PBEsol gives selenium diffusion along the Σ5 (210)[001] symmetric tilt grain boundary in fcc silver (remark: the same calculation in r2SCAN missed its lab check; may depend on the cell's width) a solute segregation energy from the preferred site in bulk silver (negative for binding) of -0.50 eV.